{"formula": "rock-salt ScN(001) surface", "sg": "Fm-3m, no. 225", "case": "4.5 Å thick film", "xc": "r2SCAN+D3(BJ)", "electron affinity [eV]": 2.58}
{"formula": "HfSn3O8", "sg": "C222", "case": "neutral Sn vacancy (site 1 of 2), 36-atom cell, from the pure elements", "xc": "PET-OMat-S+D3(BJ) (machine-learned potential)", "defect formation enthalpy ΔHf [eV]": 12.16}
{"formula": "MgZn3O4", "sg": "Pm, no. 6", "case": "neutral interstitial Li, 32-atom cell, μi = μi(pure element)", "xc": "MACE-MPA-0 (machine-learned potential)", "defect formation enthalpy ΔHf [eV]": -0.10}
{"formula": "MoVS2Te2", "sg": "P3m1, no. 156", "case": "neutral antisite vanadium on the Mo sublattice, 24-atom cell, μi = μi(pure element)", "xc": "r2SCAN+D3(BJ)", "remark": "doubtful: it includes the strain energy of another functional's geometry", "defect formation enthalpy ΔHf [eV]": -0.17}
{"formula": "AgCuNiSn(110) surface", "sg": "F-43m, no. 216", "case": "4.4 Å thick film", "xc": "DFT (PBE)", "D(E) averaged from about 0.2 eV below to about 0.2 eV above EF [states/eV per atom]": 0.634}
{"formula": "Hf3S4Se2", "sg": "Cm", "xc": "MACE-MPA-0+D3(BJ) (machine-learned potential)", "remark": "without LO-TO splitting", "highest optical phonon frequency at Γ [1/cm]": 320}
{"formula": "rhombohedral Bi(11-20) surface", "case": "9.2 Å thick film", "xc": "MACE-MPA-0 (machine-learned potential)", "E_surf [J m⁻²]": 0.26, "measured": "Bi (phase not stated): mean surface energy 0.55 J/m² (523 K)"}
{"formula": "LaYO3(001) surface", "sg": "C2/m, no. 12", "case": "22.9 Å thick film", "xc": "HSE06 hybrid DFT", "electron affinity [eV]": 1.11}
{"formula": "WTiO4", "sg": "Cmmm, no. 65", "xc": "DFT (PBEsol)", "enthalpy of formation [eV per atom]": -2.50}
{"formula": "KZn2BO3Cl2", "sg": "R32, no. 155", "case": "S atom occupying a Cl lattice site, 1/8 substitution", "xc": "DFT (PBEsol)", "lattice constant a [Å]": 4.958, "unit-cell parameter c [Å]": 26.04, "average distance from the dopant site to its nearest neighbor [Å]": 2.209, "ΔV_atom/V_atom [%]": 0.246}
{"formula": "Te-I(0001) surface", "case": "11.9 Å thick film", "xc": "PET-OMat-S (machine-learned potential)", "E_surf [J m⁻²]": 0.33}
{"formula": "ZrTi3N4", "sg": "Pm-3m, no. 221", "case": "Hf atom occupying a Zr lattice site, 1/4 substitution", "xc": "r2SCAN meta-GGA", "D(E) averaged from about 0.4 eV below to about 0.4 eV above EF [states/eV per atom]": 0.418}
{"formula": "ZrSn3S8", "sg": "C2/m", "case": "sheet, 1 layer", "xc": "revTPSS", "computed band gap Eg [eV]": 0.86}
{"formula": "W2Se3S", "sg": "Cm, no. 8", "xc": "PBE+D3(BJ)", "mean atomic volume [Å^3/atom]": 19.2}
{"formula": "AlSc2N3(001) surface", "sg": "Immm, no. 71", "case": "13.9 Å thick film", "xc": "DFT (PBE)", "⟨dNN⟩ [Å]": 2.108, "vertical distance between the film's topmost and bottommost nuclei [Å]": 12.09, "shortest interatomic distance [Å]": 1.978}
{"formula": "LiGaS2", "sg": "Pna21", "case": "neutral Li-on-S antisite (site 1 of 2), 32-atom cell, from the pure elements", "xc": "PBEsol+D3(BJ)", "remark": "doubtful: it includes the strain energy of another functional's geometry", "defect formation enthalpy ΔHf [eV]": 2.48}